Calculated properties

When Pt(CH2)(CH3)(CO)2 on the (111) surface of platinum is calculated with rev-vdW-DF2 (remark: a bond is so stretched that an adsorbate may be little more than its pieces; a ligand is bound by another atom than usual), the shortest Pt-Pt bond length at the adsorbate/surface interface is 2.75 Å, the minimum bond length from adsorbed-species carbon to surface platinum is 1.96 Å, the longest Pt-C bond length in the adsorbate is 2.06 Å and the longest C-O bond length in the adsorbate is 1.22 Å.